Simulation summary

Task: estimate the DFT-r2SCAN result for MnGaCr4S8 (F-43m).
Answer: first moment of the normalized manganese partial phonon density of states 178 1/cm, first moment of the normalized gallium partial phonon density of states 164 1/cm, first moment of the normalized chromium partial phonon density of states 225 1/cm and first moment of the normalized sulfur partial phonon density of states 262 1/cm

Task: estimate the DFT-r2SCAN result for SrMgGe (strontium magnesium germanide) (#129).
Answer: mean phonon frequency 151 1/cm, Debye temperature θD from the average phonon frequency 290 K, maximum phonon gap 15 1/cm, E_ZPE 28.1 meV per atom and specific heat cv at 298 K 0.385 J g⁻¹ K⁻¹